Calculations on free-standing wz-ZnO(10-10) (bulk space group P6_3mc, thickness of 6 cation layers) (2x1 cell, bare film, Ca-doped at 1 Zn sites, cell area 34 Å², dopants at the surface cation sites) with PBEsol on r2SCAN+rVV10 geometries (remark: not checked against measurements) yield a solution energy (taking up rock-salt CaO and giving off wurtzite ZnO) of 0.087 eV per Ca and a change on doping in the vacuum-level step (face near the dopants minus far face) of -1.96 eV.